| compound | space group | theory | remark | ΔE_mix vs. Cmmm BaSrZr2O6 and Cmmm BaSrHf2O6 [meV atom⁻¹] |
|---|---|---|---|---|
| ordered Ba0.5Sr0.5Hf0.5Zr0.5O3 | P2/m, no. 10 | PBE | doubtful: the cell and its end members may not have kept one structure | 0.109 |